First-principles data

m-ZrO2, La_Zr–Nb_Zr pair, charge +1, spin 1/2, about C1 symmetry, nucleus: Zr with 7 O at 2.03 to 2.26 Å, 2.26 Å from the atom with the most spin by DFT-HSE06 (remark: a lower, rearranged state exists; the isotropic part is numerically unsure by about 3 MHz; the isotropic part lacks core polarization) → principal ⁹¹Zr hyperfine value (smallest in size) 4.49 MHz, principal ⁹¹Zr hyperfine value (middle in size) 4.59 MHz, principal ⁹¹Zr hyperfine value (largest in size) 5.17 MHz
HfZrO4 [Pc], La_Hf–Va_O pair, polar orthorhombic phase, Hf and Zr in alternate (001) planes, charge -2, spin 1/2, on the O site with 2 Hf and 1 Zr at a mean 2.11 Å, about C1 symmetry, nucleus: Zr with 6 O at 2.05 to 2.38 Å, 5.06 Å from the atom with the most spin by DFT-HSE06 (remark: hardly checked against measurements for such a metal; much of the isotropic part may be the PAW potential's error; the isotropic part is numerically unsure by about 3 MHz; the orbital term is left out, and may be large; the isotropic part lacks core polarization) → principal ⁹¹Zr hyperfine value (smallest in size) 18.4 MHz, principal ⁹¹Zr hyperfine value (middle in size) 20.4 MHz, principal ⁹¹Zr hyperfine value (largest in size) 23.0 MHz
zircon (ZrSiO4), N_O–P_Si pair, charge -1, spin 1/2, about C1 symmetry, nucleus: Zr with 8 O at 2.20 to 2.32 Å, with the most spin by DFT-HSE06 (remark: hardly checked against measurements for such a metal; this charge is never the stable one; much of the isotropic part may be the PAW potential's error; the isotropic part is numerically unsure by about 3 MHz; the orbital term is left out, and may be large; the isotropic part lacks core polarization) → principal ⁹¹Zr hyperfine value (smallest in size) 136 MHz, principal ⁹¹Zr hyperfine value (middle in size) 136 MHz, principal ⁹¹Zr hyperfine value (largest in size) 218 MHz